Calculated properties

hydroxylated rutile SnO2(110), with 4.7 terminal OH and 4.7 bridging OH per nm², reaction O-Sn(OMe)3* + H2O → O-Sn(OH)(OMe)2* + MeOH (co-reactant's ligand exchange; following O-H* + Sn(OMe)4 → O-Sn(OMe)3* + MeOH; the grafted Sn is bonded to one O and one OH of the surface), 1.29 nm² cell
functional: r²SCAN+rVV10
remark: sensitive to the slab's thickness; the starting surface has a lower form; charges from the smooth valence density
QTAIM charge on the reacting Sn atom at the transition state: 2.50 e
QTAIM charge on the reacting H atom at the transition state: 0.64 e